DFT results

Within PBEsol ΔSCF on r²SCAN geometries, the complex formed by an As-on-Ga antisite and Se substituting for As in zinc-blende GaAs (charge +1, atom: As with 3 As at 2.49 Å and 1 Se at 3.02 Å, part of the defect) (remark: such values missed their lab check; one k-point can split like atoms by about 0.3 eV) is found to have a ΔE_B(As 3d) relative to the perfect crystal of 0.98 eV.
Within HSE06 ΔSCF on r²SCAN geometries, the complex formed by Be substituting for Al and interstitial H in B3 AlAs (charge 0, atom: As with 1 Be at 2.23 Å and 3 Al at 2.46 Å, 2.2 Å from the defect) (remark: such values missed their lab check; one k-point can split like atoms by about 0.3 eV) is found to have a ΔE_B(As 3d) relative to the perfect crystal of -0.13 eV.
Within r²SCAN ΔSCF on HSE06 geometries, an As atom (bonded to 1 As at 2.49 Å, 1 Ga at 2.53 Å and 2 In at 2.67 Å; 2.4 Å from the defect's centre; 6.9 Å into the In0.5Ga0.5As from the interface) at a Ga vacancy (charge +1; 8.4 Å into the In0.5Ga0.5As from the interface) in a stack of overlayer of Al2O3 on (001)-oriented In0.5Ga0.5As terminated by arsenic atoms (remark: atoms' shifts narrowly missed their lab check; one small model of the interface; the alloy is an ordered stand-in; atoms move off their sites) is found to have a XPS binding-energy shift of As 3d from the same atom's defect-free value of 0.54 eV.
As on Te's site next to As on Te's site in zinc-blende CdTe (F-43m) (charge +2, atom: As with 1 As at 2.45 Å and 3 Cd at 2.58 to 2.68 Å, part of the defect) was studied in r²SCAN ΔSCF (remark: such values missed their lab check), where its As 3d core-level binding energy shift relative to substitutional As on the Te site in charge state -1 equals 1.57 eV, its initial-state contribution to the As 3d core-level shift relative to substitutional As on the Te site in charge state -1 equals 1.55 eV and its final-state contribution to the As 3d core-level shift relative to As on the Te site in charge state -1 equals 0.02 eV.
The complex formed by Sn substituting for In and Zn substituting for Ga in CuAu-I ordered GaInAs2 (In and Ga in alternate (001) planes (the real alloy is mostly random), charge 0, atom: As with 1 Ga at 2.48 Å, 1 Zn at 2.51 Å, 1 Sn at 2.60 Å and 1 In at 2.63 Å, 2.5 Å from the defect) was studied in PBEsol ΔSCF on r²SCAN geometries (remark: such values missed their lab check; one k-point can split like atoms by about 0.3 eV), where its ΔE_B(As 3d) relative to the perfect crystal equals 0.08 eV.
The complex formed by As substituting for N and Zn substituting for Ga in wurtzite GaN (charge -1, atom: As with 3 Ga at 2.24 to 2.25 Å and 1 Zn at 2.26 Å, part of the defect) was studied in HSE06 ΔSCF on r²SCAN geometries (remark: such values missed their lab check), where its As 3d core-level binding energy shift relative to substitutional As on the Ga site in charge state +2 equals -5.93 eV.
The complex formed by As substituting for Ge and a missing O atom in rutile GeO2 (charge -1, atom: As with 5 O at 1.94 to 2.01 Å, part of the defect) was studied in PBEsol ΔSCF on r²SCAN geometries (remark: such values missed their lab check), where its As 3d core-level binding energy shift relative to substitutional As on the Ge site in charge state +1 equals -2.44 eV.